DFT results

## InGaZnO4 in P2/m, Ga on Zn's site next to a vacancy of In, Ga and Zn ordered in rows, charge -1, spin 1/2, on the In site with 6 O at a mean 2.19 Å, about Cs symmetry
PBEsol on HSE06 geometries results
summed spin population Σρ(Ga): 0.00 electrons
summed spin population Σρ(In): -0.01 electrons
summed spin population Σρ(O): 0.95 electrons
summed spin population Σρ(Zn): 0.06 electrons

## hexagonal GaN, N$_\text{i}$–N$_\text{i}$ pair, defect charge +1, electron spin 1/2, point symmetry ~C1
DFT-HSE06 results
summed spin population Σρ(Ga): 0.07 electrons
summed spin population Σρ(N): 0.93 electrons

## beta-Ga2O3 in C2/m, Si on Ga's site next to a vacancy of Ga, charge -1, spin 1/2, on the Ga site with 4 O at a mean 1.84 Å and the Ga site with 4 O at a mean 1.84 Å, about Cs symmetry
DD-PBE0 on HSE06 geometries results
remark: this charge is never the stable one
summed spin population Σρ(Ga): -0.01 electrons
summed spin population Σρ(O): 1.02 electrons
summed spin population Σρ(Si): 0.00 electrons